Simulation summary

| formula | space group | case | functional | result |
|---|---|---|---|---|
| Ti4S3O3 | C2 | - | BLYP | DOS near EF (about ±0.2 eV) 0.607 states/eV per atom; spin polarisation of the electronic states near the Fermi level -16.27 %; maximum local spin moment 0.296 μB |
| TiV2Ir | P4_2/mmc | - | TASK | DOS near EF (about ±0.2 eV) 0.748 states/eV per atom |
| TiTaGe | I4/mmm | - | vdW-DF-C09 | DOS near EF (about ±0.2 eV) 0.566 states/eV per atom |
| YGaH6 | R-3m | biaxially strained by +1% in the (0001) plane | LAK | DOS near EF (about ±0.2 eV) 0.051 states/eV per atom |
| Pd5Ge | C2/m | - | r2SCAN+SOC | DOS near EF (about ±0.2 eV) 0.554 states/eV per atom |
| MoCu | Pmmn | fixed TaCu cell | WC | DOS near EF (about ±0.2 eV) 0.830 states/eV per atom; average vF 3.297 10⁵ m/s |
| LaCu2Si | R-3m | - | GGA-PBEsol | DOS near EF (about ±0.2 eV) 0.586 states/eV per atom; average vF 4.703 10⁵ m/s; G_VRH 45.99 GPa; polycrystalline Young's modulus (Hill) 119.1 GPa; C11 193.1 GPa; C12 68.80 GPa |
| Ti2ZnN | R-3m | - | r²SCAN | DOS near EF (about ±0.2 eV) 0.603 states/eV per atom; average vF 3.073 10⁵ m/s; direction-averaged Drude plasma frequency 3.821 eV; ab-plane unscreened plasma frequency 3.960 eV; free-carrier plasma energy in the c direction 3.525 eV; direction-averaged ρλ 12.47 10⁻¹⁶ Ω m² |
| rock-salt VC | Fm-3m | +2.25% shear strain between [110] and [001] | r²SCAN | DOS near EF (about ±0.2 eV) 0.542 states/eV per atom; average vF 4.852 10⁵ m/s; total energy per atom referenced to zero strain 2.938 meV atom⁻¹; stress in shear 4.734 GPa |
| ZrAuZn4 | P6/mmm | - | vdW-DF-C09 | DOS near EF (about ±0.2 eV) 0.391 states/eV per atom |
| CrSi2-type TaGe2 | - | +1.5% shear, axes [0001] and [1-100] | vdW-DF-C09 | DOS near EF (about ±0.2 eV) 0.367 states/eV per atom; total energy per atom referenced to zero strain 1.216 meV atom⁻¹; stress in shear 1.595 GPa |
| TcNiPdSe6 | P312 | - | r2SCAN+rVV10 | DOS near EF (about ±0.2 eV) 0.457 states/eV per atom; spin polarisation of the electronic states near the Fermi level -32.36 %; maximum local spin moment 1.995 μB |